| compound | system | theory | remark | result |
|---|---|---|---|---|
| bare rutile TiO2(110) | ordered monolayer of the alcohol C8H18O (R-OH → RO* + H*, R = octyl, H* on a surface anion) | BEEF-vdW on rev-vdW-DF2 geometries | this kind of calculation missed its lab check; sensitive to the slab's thickness; at one density or more, protons moved, so the layer isn't quite the equation's product | energetically most favorable coverage on a per-molecule basis (out of 2.61, 3.49 and 5.23) 3.49 molecules/nm² |
| bare tetragonal SrTiO3(001), SrO-ended | ordered monolayer of the amine C8H19N (R-NH2 → RNH2*, R = octyl) | r2SCAN+rVV10 on rev-vdW-DF2 geometries | this kind of calculation missed its lab check | optimal packing density in terms of energy per molecule, comparing 3.3 and 4.95 3.30 molecules/nm² |
| bare Ru(0001) surface | ordered monolayer of the carboxylic acid C7HF5O2 (R-COOH → RCOO* + ½ H2, R = pentafluorophenyl) | BEEF-vdW on rev-vdW-DF2 geometries | this kind of calculation missed its lab check | energetically most favorable coverage on a per-molecule basis (out of 2.65, 3.17 and 3.97) 3.97 molecules/nm² |
| pristine RuO2(110) | ordered monolayer of the carboxylic acid C9H18O2 (R-COOH → RCOO* + H*, R = octyl, H* on a surface anion) | r2SCAN+rVV10 on rev-vdW-DF2 geometries | this kind of calculation missed its lab check; r2SCAN+rVV10's magnetism here may be an artefact; at one density or more, not every molecule is bonded to the surface; at one density or more, protons moved, so the layer isn't quite the equation's product; at one density or more, without spin, though the layer may be magnetic | energetically most favorable coverage on a per-molecule basis (out of 2.55, 3.4 and 5.1) 2.55 molecules/nm² |